First-principles data

[hybrid DFT (HSE06)] CsIn3F10 (cesium indium fluoride) (space group Pmma): calculated VBM–CBM gap = 6.1 eV
[r2SCAN+rVV10] KNaGe2Cl6 (space group C2/c): effective electron mass at 8° to the a* axis = 1.1 m₀, conduction-band effective mass along b = 1.5 m₀, electron effective mass m_e* at 8° from c = 3.5 m₀
[DFT (r2SCAN)] Ca3C3Br2 (space group Cmcm): C 2p PDOS per atom integrated over occupied states = 3.6, Br 4p PDOS per atom integrated over occupied states = 5.7, Br 4p-band center vs. VBM (occupied states) = -4.09 eV
[r2SCAN+U] FeAs2O6 (space group C2/m): mean Fe Bader volume = 9.9 Å^3, mean As Bader volume = 5.8 Å^3, mean O Bader volume = 11.7 Å^3
[r2SCAN with spin–orbit coupling] Sr4(CN2)N2 (space group Pnma): spin-orbit-induced spin splitting in the valence band = 0.00 meV, spin-splitting parameter α of the valence band = 0.00 eV Å, energy separation of the spin-split conduction bands = 0.00 meV, conduction-band spin-splitting coefficient α = 0.00 eV Å
[DFT (r2SCAN)] Ba2Mg3In4Ga intermetallic (space group P-4m2): elastic tensor component C11 = 60.5 GPa, elastic tensor component C12 = 17.2 GPa, elastic tensor component C13 = 29.4 GPa, elastic tensor component C33 = 61.2 GPa, elastic tensor component C44 = 22.4 GPa, elastic tensor component C66 = 23.7 GPa
[r2SCAN+rVV10] TlAuThTe3 (thallium gold thorium telluride) (space group Cmcm): calculated direct band gap = 1.34 eV, bandgap calculated with spin–orbit coupling (SOC) = 1.13 eV
[DFT (r2SCAN)] Ti2Pt9Ga intermetallic (space group P4/mmm): real dielectric function ε_1(633 nm) = 17, ε″(633 nm) = 39